## low-cristobalite SiO₂ (101) facet terminated by single silanols at 4.9/nm², O atom (in Cl3H2Hf2O3; bonded to H and 2 Hf) of the adsorbed product of the step Hf-O-H* + HfCl4 → Hf-O-HfCl3* + HCl (earlier: HfCl4 binds at O-H and loses Cl as HCl, then H2O replaces the grafted group's Cl with OH, releasing HCl (three times)), 0.61 nm⁻² coverage
r2SCAN+rVV10 results
remark: the product may have lower forms
bond length O-H: 0.96 Å
shortest bond length O-Hf: 2.08 Å
longest bond length O-Hf: 2.19 Å
height above the adsorbate-free surface's top heavy atom: 2.4 Å

## the gas-phase dissociative electron attachment e⁻ + PCl2(NEtMe) → PCl2⁻ + NEtMe
ωB97M-V//ωB97X-D3(BJ) results
remark: not checked against measurements
thermochemical threshold energy at 0 K: 1.49 eV

## amorphous phase of In-Ga-Zn-O with 1:1:2 cation stoichiometry, Ga atom (bonded to 6 O at 1.92 to 2.17 Å), melt-quench model no. 2, without defects
HSE06 on r2SCAN geometries results
remark: such values missed their lab check; a learned potential made the glass
quadrupole coupling C_Q of ⁷¹Ga: -8.8 MHz

## gas-phase reaction AlH3 → AlH + H2
PBE0-D3(BJ) results
remark: not checked against measurements
reaction enthalpy at 298 K: 128.7 kJ/mol
reaction entropy at 298 K and 1 bar: 111 J/(mol K)

## tetragonal GeSi₃ (P-4m2, no. 115), Sr_{Ge}, alloy with an ordered atomic arrangement
HSE06 results
remark: this method missed its lab check on levels
zero phonon line (hole capture at charge -1): 0.50 eV
relaxation energy (hole capture at charge -1): 0.08 eV
emission peak if radiative (hole capture at charge -1): 0.42 eV
emission width at 300 K (hole capture at charge -1): 0.15 eV

## the gas-phase reaction Ti(NEt2)4 + NH3 → Ti(NH2)(NEt2)3 + HNEt2
transition-state theory on ωB97M(2)//PBE0-D3(BJ) results
remark: not checked against measurements; the barrier from the reactants' complex may be much higher
log10 of the rate per molecule in s⁻¹ under 100 Pa of the co-reactant (200 °C): -5.9
log10 of the rate per molecule in s⁻¹ under 100 Pa of the co-reactant (300 °C): -4.6
log10 of the rate per molecule in s⁻¹ under 100 Pa of the co-reactant (400 °C): -3.6

## BCl₃* on Mo(110)
r2SCAN+rVV10//rev-vdW-DF2 results
remark: the same calculation in rev-vdW-DF2 missed its lab check on binding energies
harmonic free energy of adsorption at 10 Pa (200 °C): -1.14 eV
harmonic free energy of adsorption at 10 Pa (300 °C): -0.89 eV
harmonic free energy of adsorption at 10 Pa (400 °C): -0.64 eV

## gas-phase reaction Hf(MeCp)H3 → Hf(MeCp)H2 + H
CCSD(T)//PBE0-D3(BJ) results
remark: not checked against measurements
bond dissociation enthalpy at 298 K: 332.6 kJ/mol

## hydroxylated (0001) surface of wurtzite ZnO with 5.6 nm⁻² bridging OH, after F-for-OH exchange of 3.7 nm⁻², removal of one surface atom as ZnF2(g), 1.08 nm² supercell
RPBE//r2SCAN+rVV10 results
remark: not checked against measurements; an upper bound; the polar slab has an unscreened field
removal energy (at the easiest site found, with any ligands taken from the surface): 2.69 eV

## rock salt AlN with Ti on 4.17% of the cation sites and C on 4.17% of the anion sites, stress-free, one quasi-random Al46Ti2C2N46 cell
PBEsol results
remark: not checked against measurements
lattice constant a: 4.064 Å

## dissociation step Al(N(CH₃)₂)3Cl(ad) → Al(N(CH₃)₂)3(ad) + Cl(ad) on the Al/Ni-terminated NiAl(110) slab
rev-vdW-DF2 results
remark: this method missed its lab check
activation barrier from the adsorbed reactant: 0.65 eV

## dissociation of AsOCl into AsCl and O in the gas phase
CCSD(T)//ωB97X-D3(BJ) results
remark: not checked against measurements
bond dissociation energy at 0 K: 5.24 eV